formula; space group; theory; ΔE_mix vs. Cmm2 GeSi7 and Cmm2 SnSi7 [meV atom⁻¹]
Sn2GeSi21; Cmm2, No. 35; PBE; 2.762